Crystal; Space group; Functional; Density [g/cm³]; Energy above competing phases [meV/atom]; Cohesive energy [eV/atom]
Sr3Ta4O12F2; R-3m; r2SCAN meta-GGA; 6.86; 23; 6.89